DFT results

Q: What does DFT-PBEsol give for RuNiGaAl (Pmmm)?
A: The energy of formation is -0.57 eV/atom.

Task: estimate the DFT (r2SCAN) result for tetragonal Ti5Co (P4/mmm, No. 123).
Answer: lowest optical phonon at the zone centre (negative if imaginary) 109.3 cm⁻¹

Q: What does DFT-PBEsol give for HfZrMo2N4 (P2/m)?
A: The density of states within about 0.2 eV of the Fermi level is 0.302 states/eV per atom, the shear modulus (Hill average) is 202.7 GPa, the Young's modulus (Hill average) is 499.2 GPa, the Poisson's ratio (Hill average) is 0.232, the longitudinal speed of sound in a polycrystal is 7.627 km/s and the transverse speed of sound in a polycrystal is 4.509 km/s.

Q: What does DFT (r2SCAN) give for monoclinic ScCuSnS3 (P21/m, No. 11)?
A: The calculated band gap is 1.04 eV.